Crystal & Case & Method & Remark & Result \\
\hline
a-InGaZnO4 cooled at a rate of 270 × 10¹² K/s & O atom (bonded to 1 In and 2 Ga; 2.77 Å from the defect) at an O vacancy (charge 0; the missing O was bonded to 1 In, 1 Ga and 2 Zn; nearest metals Ga at 1.5 Å, In at 1.9 Å, Zn at 2.2 Å, Zn at 2.5 Å and In at 3.5 Å) & LAK on r2SCAN geometries & such values missed their lab check; a learned potential made the glass & C_Q(¹⁷O) 5.56 MHz \\
Cu_5 cluster on α-cristobalite SiO2(101) (4.9 Si-H/nm²) & lowest-energy 3D or upright configuration & r2SCAN+rVV10 & - & r_min(Cu-Cu) within the cluster 2.32 Å; nearest-neighbour distance to surface H 1.53 Å; Σq_Bader over the cluster atoms 0.00 e; net spin magnetization of the cluster by Hirshfeld partitioning 0.7 μB; cluster/support interaction energy with the isolated cluster kept at its adsorbed geometry (positive for attraction) 2.04 eV \\